r2SCAN predicts that Ti$_{2}$ReAl$_{3}$ [P6$_{3}$/mmc, hexagonal] has a K$_{0}$ of 155 GPa. r2SCAN gives Ga$_{8}$BiAs$_{7}$ [F-43m, cubic] a volume of 24 Å³ per atom.